Computed values

## a-SiO2 with a surface OH coverage of 4.1 per nm², HfCl4 adsorbed on a full inhibitor layer of 2,2,6,6-tetramethyl-3,5-heptanedione (enol) (bound by Hthd + OH* → C11H19O2* + H2O; 1.4 per nm²), 1.45 nm² of surface per supercell
r²SCAN+rVV10 results
remark: not checked against measurements; one patch of a glass that a learned potential made; the reference layer relaxed to a lower form; the slab has a lower form
molecular ΔE_ads (negative for binding): -1.02 eV